| compound | symmetry | functional | energy above hull [meV/atom] | density [g/cm³] |
|---|---|---|---|---|
| CrMoO4 | Cmmm | r2SCAN+U | 0.0 | 5.54 |